Calculations on an O atom (bonded to 1 In and 2 Zn; 1.56 Å from the defect) at interstitial H (charge -1; as a hydroxyl; nearest metals Ga at 2.4 Å, Ga at 2.5 Å, Zn at 2.5 Å, Zn at 2.7 Å and In at 2.9 Å) in amorphous InGaZnO4 with a low mass density of 5.53 g cm⁻³ with HSE06 on r²SCAN geometries (remark: such values missed their lab check; a learned potential made the glass; metals trap two of the electrons, and in HSE06 such forms are almost never as stable as charge +1; includes a lasting rearrangement of the glass) yield a quadrupole coupling C_Q of ¹⁷O of 3.43 MHz.